With PBEsol, we obtain for a (001)-oriented surface of aluminum monophosphide (AlP) in P42/mnm (3.9 Å film) an electron affinity (EA) of 3.67 eV.